{"formula": "Bi2RuAlO6", "sg": "P4/mmm", "xc": "SCAN", "density of states within about 0.2 eV of the Fermi level [states/eV per atom]": 0.469}